Simulation summary

When the (001) surface of CoCu3 (space group Cmcm) (5.3 Å film) is calculated with PBE, the net moment is 0.4 μB per atom.

We ran RPBE on Fe2Co3ZnO8 (space group Imm2) and found that its net moment is 0.4 μB per atom.

When a (11-20)-oriented CdMnTe2 surface (space group R3m, No. 160) (4.6 Å thick) is calculated with PBE (remark: not the ground state), the net moment is 1.2 μB per atom.

We ran PBEsol on a (100)-oriented FeCoNi surface (space group I4mm, No. 107) (4.9 Å thick) and found that its net moment is 1.7 μB per atom.

When a (110)-oriented film of CoFe (approximately 10 Å thick, with Ti on the outermost Fe sites) is calculated with PBE, the net moment is 1.3 μB per atom.

We ran r2SCAN0 on spinel CdCr2Se4 (space group Fd-3m, No. 227) and found that its net moment is 0.9 μB per atom. When it is measured, the saturation moment per atom is 0.771 μB (spinel, 4 K).

When a (001) film of Ru2Al3 (about 7 Å thick, with Co for the outermost Al) is calculated with PW91, the net moment is 1.1 μB per atom.

We ran PBEsol on a (001) film of Ag (about 8 Å thick, with Co for the outermost Ag) and found that its net moment is 1.0 μB per atom.

When a (100)-oriented CoCu surface (space group C2/m, No. 12) (8.1 Å thick) is calculated with AM05, the net moment is 0.8 μB per atom.

When the (110) surface of Al2MnCu (space group P4/mmm) (4.0 Å film) is calculated with r2SCAN, the net moment is 0.9 μB per atom.

When a free-standing 2D crystal of YMoSe3 (space group P3m1, No. 156) (1L) is calculated with LDA, the net moment is 0.2 μB per atom.

We ran PBEsol on a (111)-oriented L12 FeNi3 surface (8.1 Å thick) and found that its net moment is 1.2 μB per atom.